Computed values

| crystal | symmetry | case | functional | remark | result |
|---|---|---|---|---|---|
| cubic Hf3Pd | Pm-3n | - | DFT-LDA | doubtful: it includes the strain energy of another functional's geometry | formation energy -0.29 eV per atom |
| rhombohedral Ga2SeS | R3m | +2% biaxial strain in the (0001) plane | DFT-LDA | - | calculated band gap 0.61 eV |
| TiIn3C3 | P63/mmc | on the lattice of ScIn3C3 | PET-OMat-S (machine-learned potential) | - | elastic constant C44 43.72 GPa; Poisson's ratio (Hill average) 0.376; longitudinal speed of sound in a polycrystal 4.307 km/s; transverse speed of sound in a polycrystal 1.922 km/s; elastic Debye temperature 257.5 K |
| tetragonal CrRh2Pb | I4/mmm | -1% biaxial strain in the (001) plane | PBEsol+SOC | - | magnetic moment 0.00 μB per atom |
| orthorhombic Co5Al3 | Cmmm | - | DFT-LDA | - | density of states within about 0.2 eV of the Fermi level 1.152 states/eV per atom; spin polarisation near the Fermi level -51.08 %; largest spin moment on one atom 1.574 μB |
| tetragonal TaVSi | P4/nmm | - | DFT-LDA | - | lowest optical phonon at the zone centre (negative if imaginary) 111.3 cm⁻¹ |
| monoclinic YNaPb2S4 | P2/m | - | WC | - | electron effective mass 0.33 electron masses |
| tetragonal Cu3BS4 | I-42m | - | PET-OMat-S (machine-learned potential) | without LO-TO splitting | highest zone-center phonon 590 cm⁻¹ |